Calculated properties

Crystal	Space group	Method	Formation enthalpy [eV per atom]
Pr2Ni2Sn	Immm	DFT (r2SCAN)	-0.49
cubic InAuZr	F-43m	DFT (r2SCAN)	-0.62
FePdSb6	C2/m	DFT (r2SCAN)	-0.14
tetragonal EuCaLi2F8	I-4	DFT (r2SCAN)	-3.42